decomposition of adsorbed IrCl(CO)3 to adsorbed IrCl(CO)2 and adsorbed CO on Ir(111) with 15.5 preadsorbed Zn atoms per nm², surface cell area 1.03 nm² | RPBE//rev-vdW-DF2 (remark: it may split as it lands; the barrier may be too high, as the path starts above the reactants' lowest state; the path may rise further; only an estimate, as no saddle converged; further bonds break past the saddle) | barrier height from the adsorbed reactant to the transition state 0.78 eV
bond scission in Rh(CH2CHCH2)(CO)2* to give Rh(CO)2* and CH2CHCH2* on Rh(211) with a pre-existing NH adlayer of density 7.5 nm⁻², surface cell area 1.07 nm² | r2SCAN+rVV10//rev-vdW-DF2 (remark: the same calculation in rev-vdW-DF2 missed its lab check on clean surfaces' barriers; the layer rearranges into a higher form than its reference, and a lower one may exist; the slab's lower magnetic state isn't used) | barrier height from the adsorbed reactant to the transition state 0.48 eV | ETS − E(gas-phase reactant) -2.24 eV
Ru(acac)2(CO)2* → Ru(CH3C(O)CHC(CH2)O)(acac)(CO)2* + H* step on Ru(0001) with 5.7 CO per 100 Å² preadsorbed, 1.59 nm² cell, acac: acetylacetonate | optB88-vdW//rev-vdW-DF2 (remark: the same calculation in rev-vdW-DF2 missed its lab check on clean surfaces' barriers) | barrier height from the adsorbed reactant to the transition state 0.01 eV | change in transition-state energy from the clean surface, with both energies relative to the gas 0.05 eV
reaction Zr(N(CH3)2)3* → Zr(N(CH3)2)2* + N(CH3)2* on Al-terminated D023-ZrAl3(110) | RPBE//rev-vdW-DF2 | barrier height from the adsorbed reactant to the transition state 0.95 eV
reaction Ni(PF3)4* → Ni(PF3)3* + PF3* on the Al/Ni termination of NiAl(110) precovered by CH3 at 2.4 per nm², surface cell area 1.64 nm² | r2SCAN+rVV10//rev-vdW-DF2 (remark: the same calculation in rev-vdW-DF2 missed its lab check on clean surfaces' barriers) | barrier height from the adsorbed reactant to the transition state 1.47 eV | ETS − E(gas-phase reactant) 0.83 eV | change in transition-state energy from the clean surface, with both energies relative to the gas -0.18 eV
elementary step CH3CH(CH3)OH* → CH3C(CH3)OH* + H* on Cl-covered Mo(110) with 8.0 preadsorbed Cl atoms per nm², surface cell area 1.12 nm² | r2SCAN+rVV10//rev-vdW-DF2 (remark: the same calculation in rev-vdW-DF2 missed its lab check on clean surfaces' barriers; the layer rearranges into a higher form than its reference, and a lower one may exist; the barrier may be too low, as DFT didn't follow the whole path) | barrier height from the adsorbed reactant to the transition state 1.48 eV | ETS − E(gas-phase reactant) 0.99 eV
the reaction CH3CH* → CH3C* + H* on Si/Ti-terminated C54-TiSi2(131) (axes a < b < c) | rev-vdW-DF2 (remark: this method missed its lab check) | barrier height from the adsorbed reactant to the transition state 0.79 eV
dissociation of adsorbed CH3CH(CH3)NCHCH3 into adsorbed CH3CH(CH3)NCCH3 and H on Ni/Si-terminated NiSi(010) (b < a < c setting) | optB88-vdW//rev-vdW-DF2 (remark: the same calculation in rev-vdW-DF2 missed its lab check) | barrier height from the adsorbed reactant to the transition state 0.75 eV | ETS − E(gas-phase reactant) -1.48 eV
decomposition of adsorbed Hf(NH2)I4 to adsorbed HfI4 and adsorbed NH2 on Hf/N-terminated HfN(100) | optB88-vdW//rev-vdW-DF2 (remark: the same calculation in rev-vdW-DF2 missed its lab check) | barrier height from the adsorbed reactant to the transition state 1.00 eV
reaction Al(EtCp)Cl* → Al(EtCp)* + Cl* on Al/Ru-terminated RuAl(110) | RPBE//rev-vdW-DF2 (remark: an adsorbate's ring lies on the surface, and has nearly left its metal) | barrier height from the adsorbed reactant to the transition state 0.67 eV
reaction AlH(Me-amd)* → Al(Me-amd)* + H* on Al/Cu-terminated θ-CuAl2(101), Me-amd: N,N'-dimethylacetamidinate | rev-vdW-DF2 (remark: this method missed its lab check) | barrier height from the adsorbed reactant to the transition state 0.22 eV
reaction Mo((CH3)3CN)2(N(CH3)2)2* → Mo((CH3)3CN)(N(CH3)2)2* + (CH3)3CN* on Si-terminated tetragonal MoSi2(112) precovered with 19.4 Mo per nm², surface cell area 1.65 nm² | RPBE//rev-vdW-DF2 (remark: an adsorbed state may be short-lived; only an estimate, as no saddle converged) | barrier height from the adsorbed reactant to the transition state 0.21 eV
the reaction TaH3(cyclo[CCHCHCHCH])(Cp)* → TaH3(Cp)* + cyclo[CCHCHCHCH]* on N-terminated ε-TaN(10-11) | RPBE//rev-vdW-DF2 (remark: an adsorbate's ring lies on the surface, and has nearly left its metal; the saddle has no imaginary mode on a rigid slab; the barrier may be too low, as DFT didn't follow the whole path) | barrier height from the adsorbed reactant to the transition state 0.80 eV
reaction cyclo[C(CH3)(SiCl)CHCHCHCH]* → cyclo[C(CH3)(Si)CHCHCHCH]* + Cl* on Si-terminated HfSi(210) (axes b < c < a) | r2SCAN+rVV10//rev-vdW-DF2 (remark: the same calculation in rev-vdW-DF2 missed its lab check) | barrier height from the adsorbed reactant to the transition state 0.30 eV